Crystal & Space group & Functional & Theoretical band gap [eV] \\
\hline
Li$_2$SiO$_3$ (dilithium metasilicate) & Cmc2$_1$ & r²SCAN & 6.0 \\